HfN (hafnium mononitride) (Fm-3m, No. 225), one P atom captured by the Hf monovacancy
functional: r2SCAN+rVV10 on rescaled r2SCAN geometries
remark: not checked against measurements; the small cell strains the interstitial, raising its energy
log10 of the vacancies per host atom needed to trap half of the P (100 °C): -35.8
log10 of the vacancies per host atom needed to trap half of the P (400 °C): -20.1
log10 of the vacancies per host atom needed to trap half of the P (800 °C): -12.9

CoSi2 (cobalt disilicide) (Fm-3m, No. 225), one P atom captured by the Si monovacancy
functional: PBEsol on rescaled r2SCAN geometries
remark: not checked against measurements
log10 of the vacancies per host atom needed to trap half of the P (100 °C): -47.0
log10 of the vacancies per host atom needed to trap half of the P (400 °C): -25.9
log10 of the vacancies per host atom needed to trap half of the P (800 °C): -16.1

TaN (P-6m2), P trapped at a vacancy of Ta
functional: r2SCAN
remark: not checked against measurements; the small cell strains the interstitial, raising its energy
log10 of the vacancies per host atom needed to trap half of the P (100 °C): -76.5
log10 of the vacancies per host atom needed to trap half of the P (400 °C): -42.8
log10 of the vacancies per host atom needed to trap half of the P (800 °C): -27.2